DFT results

vdW-DF gives N2 O8 Sn1 Sr1 in #12 a calculated minimum vertical band gap of 2.825 eV.

DFT (LDA) gives Ag2 K2 Se4 Ti1 in #21 (remark: doubtful: it includes the strain energy of another functional's geometry) a heat of formation of -0.87 eV/atom.

DFT-PBEsol gives silver antimony telluride in #65 (cell parameters taken from AuSbTe$_2$) a θ$_D$ from elastic constants of 190.8 K.

r²SCAN-L predicts that RhFe7 in Fm-3m has a DOS near E$_F$ (about ±0.2 eV) of 1.040 states/eV per atom, a near-E$_F$ spin polarization of -69.92 % and a largest local magnetic moment (spin contribution) of 2.807 Bohr magnetons.